Calculated properties

## F-Si(110) surface with each top Si atom singly terminated, etch step (*Si)SiF3 + HF(g) → *SiH + SiF4(g) (HF breaking the last Si-Si back bond; once the site has reacted with 2 F2), supercell cross-section 1.25 nm²
rev-vdW-DF2//r²SCAN+rVV10 results
remark: r2SCAN+rVV10 missed its lab check on barriers; a higher saddle may lie on the way; a lower path may exist
activation barrier (from the adsorbed state): 1.79 eV
transition-state energy (relative to the separated reactants): 1.58 eV
overall barrier (largest rise from any state to a later one, desorption included): 1.79 eV

## Cu self-diffusion along the coincidence interface of Cu(111) with two sheets of graphene, matched at 12:13 surface cells, rotated by 16.1°, graphene strained by -1.5% and -1.5%
rev-vdW-DF2 results
remark: the same calculation in r2SCAN missed its lab check; an idealized interface
migration barrier of the Cu vacancy (along [-101]): 0.57 eV
migration barrier of the Cu vacancy (along [1-21]): 0.57 eV
migration barrier of the Cu self-interstitial (along [-101]): 0.04 eV
migration barrier of the Cu self-interstitial (along [1-21]): 0.04 eV

## the reaction Rh(CH3CH(CH2)CH3)F5* → RhF5* + CH3CH(CH2)CH3* on Al/Rh-terminated RhAl(110)
harmonic transition-state theory on optB88-vdW//rev-vdW-DF2 results
remark: the same calculation in rev-vdW-DF2 missed its lab check on barriers; only an estimate, as no saddle converged; a reactant or product has no intact minimum
log10 of the backward rate constant in s⁻¹ (300 °C, per site at unit coverages): -5.4

## solid Ba(C11H21N2)2 (C11H21N2 has SMILES CC(=CC(C)=NC(C)C)[N-]C(C)C), molecular crystal, C2/c symmetry, primitive-cell Z = 2, hypothetical structure with the Sr analogue as template
r²SCAN+rVV10//rev-vdW-DF2 results
remark: the same calculation in rev-vdW-DF2 missed its lab check on differences between like compounds
static sublimation energy (no vibrations): 154.1 kJ/mol
sublimation enthalpy at 298 K (estimated as the static energy minus 2RT): 149.2 kJ/mol

## the aqueous cleavage of the Si-C bond of Si(OSiH3)(OH)2-CH3 (a cluster model of a low-k organosilicate) by HF, 3 further explicit waters, etchant at 1 mol/L, associative path
LC-ωPBE-D3(BJ)/SMD//B3LYP-D4 results
remark: this method missed its lab check
Gibbs energy barrier at 25 °C (largest rise from the reactants or any minimum reached first): 164.0 kJ/mol
log10 of the Eyring rate per bond in s⁻¹ (25 °C, 1 mol/L of etchant): -15.9

## amorphous 2:2:1 indium-gallium-zinc oxide, O atom (bonded to 3 In and 1 Ga; to 2 In and 1 Ga without the defect; 2.68 Å from the defect) at interstitial H (charge -1; as H on metal; nearest metals Ga at 1.6 Å, In at 2.7 Å, Zn at 2.8 Å, In at 3.1 Å and Ga at 3.5 Å)
HSE06 on r²SCAN geometries results
remark: such values missed their lab check; a learned potential made the glass; usually not the lowest form at this charge; includes a lasting rearrangement of the glass
quadrupole coupling C_Q of ¹⁷O: 2.91 MHz

## a-HfO₂ (6.7 OH/nm²), reaction O-[C4H12NSi]* + HfCp2Cl2 → O-Hf(C5H5)2Cl* + [C4H12NSi]Cl (HfCp2Cl2 = dichlorobis(cyclopentadienyl)hafnium) at a full inhibitor layer of bis(dimethylamino)dimethylsilane (bound by SiMe2(NMe2)2 + H* → SiC4H12N* + C2H7N; 1.7 per nm²), less one molecule per cell,, simulation cell cross-section 1.19 nm²
r²SCAN+rVV10 results
remark: an unconfirmed saddle; one patch of a glass that a learned potential made
Bader charge of the reacting O atom at the transition state: -1.37 e
Bader charge of the reacting Si atom at the transition state: 2.98 e
Bader charge of the reacting Hf atom at the transition state: 2.33 e
Bader charge of the reacting Cl atom at the transition state: -0.79 e

## the aqueous cleavage of the Si-N bond of Si(NH2)2(OH)-NHSiH3 (a cluster model of silicon nitride) by water (helped by H3PO4), 3 further explicit waters, etchant at 1 mol/L, associative path
B3LYP-D4/C-PCM results
remark: this method missed its lab check; probably overstates the barrier, as another protonated group would leave first; ωB97M-V's Si-N barriers are far below those from measured etch rates
Gibbs energy rise at 25 °C (between the two points that set ωB97M-V's barrier): 42.3 kJ/mol

## reaction of adsorbed SiBr with adsorbed H to give adsorbed HBr and adsorbed Si on the Si-terminated (112) surface of tetragonal MoSi₂
RPBE//rev-vdW-DF2 results
remark: not checked against measurements; the surface itself rearranges
reaction energy (each species adsorbed separately): 1.19 eV

## amorphous 3:1:1 indium-gallium-zinc oxide, In atom (neighbours O at 2.02, 2.08, 2.08, 2.11 and 2.31 Å; nearest metal Ga at 3.05 Å; 4.03 Å from the defect) at an O vacancy (charge +1; the missing O was bonded to 2 In, 1 Ga and 1 Zn; nearest metals Ga at 1.6 Å, In at 2.2 Å, In at 2.3 Å, Zn at 2.6 Å and Ga at 3.2 Å)
LAK on r²SCAN geometries results
remark: a learned potential made the glass; the structure isn't a minimum in HSE06; it may ionize in a larger cell; this form is never the stable one in HSE06
net s spin on the atom (in its PAW sphere): 0.002 electrons
net p spin on the atom (in its PAW sphere): -0.001 electrons
net d spin on the atom (in its PAW sphere): 0.000 electrons

## amorphous InGaZnO4 of low density (4.75 g/cm³), O atom (bonded to 2 In and 2 Zn at 1.91 to 2.15 Å), defect-free, quenched sample 1
LAK on r²SCAN geometries results
remark: such values missed their lab check; a learned potential made the glass
quadrupole coupling C_Q of ¹⁷O: 1.04 MHz

## Si vacancy with added 3 H near the interface of SiO2 on Si(001) (model 3), 3.4 angstroms inside the silicon from interface 1
DFT-r2SCAN results
remark: one site in one model; this method missed its lab check
Si-H bond length (charge state 0): 1.491 Å
harmonic Si-H stretch wavenumber (charge state 0): 2150 cm-1
anharmonic Si-H stretch wavenumber (charge state 0): 2067 cm-1
harmonic Si-D stretch wavenumber (charge state 0): 1547 cm-1
anharmonic Si-D stretch wavenumber (charge state 0): 1504 cm-1

## reaction MoI* → Mo* + I* on Mo/N-terminated β-Mo2N(001)
harmonic transition-state theory on rev-vdW-DF2 results
remark: this method missed its lab check on barriers
log10 of the forward rate constant in s⁻¹ (200 °C): 11.0
log10 of the forward rate constant in s⁻¹ (300 °C): 11.3
log10 of the forward rate constant in s⁻¹ (400 °C): 11.5
log10 of the backward rate constant in s⁻¹ (300 °C, per site at unit coverages): 9.4

## bare Mo(110), reaction [C4H9S]* + GaMe3 → Me* + [C4H9S]GaMe2 (GaMe3 = trimethylgallium) at a full inhibitor layer of butanethiol (bound by BuSH → C4H9S* + ½ H2; 5.9 per nm²), 1.54 nm² cell
rev-vdW-DF2//r²SCAN+rVV10 results
remark: not checked against measurements; other bonds change too
reaction energy (from the separated reactants to the adsorbed products): 1.94 eV
reaction energy (from the separated reactants to the separated products): 2.66 eV

## the reaction Al(Me-amd)(CH3)* → Al(CH3)* + Me-amd* on Al/Ir-terminated IrAl(110), Me-amd: N,N'-dimethylacetamidinate
harmonic transition-state theory on optB88-vdW//rev-vdW-DF2 results
remark: the same calculation in rev-vdW-DF2 missed its lab check on barriers; the saddle has no imaginary mode on a rigid slab
log10 of the forward rate constant in s⁻¹ (200 °C): 7.3
log10 of the forward rate constant in s⁻¹ (300 °C): 7.9
log10 of the forward rate constant in s⁻¹ (400 °C): 8.4
log10 of the backward rate constant in s⁻¹ (300 °C, per site at unit coverages): 9.9

## gas-phase reaction SbH2(OEt) → SbH2(OH) + C2H4
CCSD(T)//PBE0-D3(BJ) results
remark: not checked against measurements
activation enthalpy at 298 K (one step): 260.3 kJ/mol

## Si₃₀C₁₀O₅₅H₃₀ model of organosilicate glass (SiCOH) with a methyl-to-silicon ratio of 1:3, reaction Si-O + NH3 → Si-NH2 + H-O of one molecule with one Si-O bond, in the product structure for one 1.62 Å bond of the attacked SiO4 unit, selected for low transition-state energy, the leaving O bridging 2 Si at an angle of 122°
r²SCAN+rVV10 results
remark: the glass is a bond-switching model
distance from the attacked Si to the leaving O: 3.36 Å
distance from the attacked Si to the molecule's N: 1.71 Å
distance from the molecule's N to the transferred H: 1.68 Å
distance from the leaving O to the transferred H: 0.99 Å

## gallium nitride, As_Ga defect, overall spin moment 0 μB when the defect charge is +2, 1 μB when it is +1
HISS results
remark: one charge is never the lowest (negative U)
mass-weighted displacement ΔQ between the charge states (+2/+1): 2.36 amu^½ Å
largest displacement of an atom between the charge states (+2/+1): 0.43 Å

## an isolated pair of neutral B and Mg atoms, lowest electronic state found, head-on collision, by centre-of-mass energy
scalar-relativistic Hartree-Fock results
remark: not checked against measurements
distance of closest approach (at 1 eV): 1.808 Å
distance of closest approach (at 3 eV): 1.583 Å
distance of closest approach (at 10 eV): 1.273 Å
distance of closest approach (at 30 eV): 0.923 Å
distance of closest approach (at 100 eV): 0.627 Å
distance of closest approach (at 300 eV): 0.4304 Å

## FE PbTiO₃ (tetragonal, P4mm, (001) orientation) between the Ni-terminated faces of two NiAl(001) electrodes shorted together, monodomain ferroelectric of 17 cation planes with PbO terminations, CsCl-type NiAl epitaxially strained to it, atomically sharp interfaces, planes counted from the interface with negative bound polarization charge
r²SCAN+rVV10 results
remark: not checked against measurements
density of states at the Fermi level in cation plane 13: 4.7e-05 per eV per cation
density of states at the Fermi level in cation plane 14: 0.00091 per eV per cation
density of states at the Fermi level in cation plane 15: 0.0034 per eV per cation
density of states at the Fermi level in cation plane 16: 0.016 per eV per cation
density of states at the Fermi level in cation plane 17: 0.12 per eV per cation

## the gas-phase dissociation RuH(PF3)3⁺ → Ru(PF3)3⁺ + H
ωB97M-V//ωB97X-D3(BJ) results
remark: not checked against measurements
dissociation energy at 0 K: 2.88 eV

## CaF2-type nickel disilicide, Be_Ni defect
DFT-PBEsol results
remark: not checked against measurements
isotropic principal value of the elastic dipole (positive if it expands the crystal): 1.2 eV

## scandium-doped GaN, rocksalt phase, doping level 33.3% of cation sites, fully relaxed Ga₃₂Sc₁₆N₄₈ supercell, one special quasi-random structure
DFT (LDA) results
remark: the same calculation in r2SCAN+rVV10 missed its lab check
energy relative to the wurtzite phase: 294.3 meV per formula unit

## α-alumina, Niᵢ defect, lowest formation energy configuration for each q
DFT-HSE06 results
remark: the supercell may bias an open shell's anisotropy; not checked against measurements
change in formation energy at a hydrostatic volume change of -1.5% (charge +2, Fermi level at the valence band top): 279 meV
change in formation energy at a hydrostatic volume change of +1.5% (charge +2, Fermi level at the valence band top): -270 meV
change in formation energy at -2% biaxial strain in the (001) plane (charge +2, Fermi level at the valence band top): 411 meV
change in formation energy at +2% biaxial strain in the (001) plane (charge +2, Fermi level at the valence band top): 65 meV
change in formation energy at -1% strain under uniaxial stress along [100] in the most favourable orientation (charge +2, Fermi level at the valence band top): 72 meV
change in formation energy at +1% strain under uniaxial stress along [100] in the most favourable orientation (charge +2, Fermi level at the valence band top): 11 meV